According to PBEsol, Co4PdPt3 [I4/mmm, #139] has an atomic volume of 13 Å³/atom.
At the PET-OMAD-S (machine-learned potential) level, Pb4SnSTe4 [R-3m, #166] (+2% biaxial strain parallel to (10-10)) shows an atomic volume of 32 Å³/atom.
At the HISS level, YMgB4 [P6/mmm] (1 + 1 superlattice) shows a density of states N(E) averaged over approximately E_F ± 0.4 eV of 0.188 states/eV per atom.
According to PBEsol, Ti2V3Pd [R-3m, #166] (with the lattice vectors of Ti2V3Ni) has a softest optical mode frequency at q = 0 (negative if unstable) of 154.6 cm⁻¹.
At the RPA@r2SCAN level, TiTaSi2 [P2/m, #10] (remark: doubtful: it includes the strain energy of another functional's geometry) shows a heat of formation of -0.1 eV per atom.
At the r2SCAN level, ordered In0.5Al0.5P0.25As0.75 [R3m, #160] shows a softest optical mode frequency at q = 0 (negative if unstable) of 45.03 cm⁻¹.
At the r2SCAN level, Ta2VCN2 [Pm, #6] shows a computed energy gap of 0.0 eV.
At the r2SCAN level, BaSrCuO2Se [I4/mmm] (+0.5% biaxial strain in the (001) plane) shows a density of states N(E) averaged over approximately E_F ± 0.4 eV of 0.333 states/eV per atom, an energy relative to the unstrained structure of 0.654 meV per atom and a direction-averaged in-plane stress σ_ip (positive for tension) of 1.002 GPa.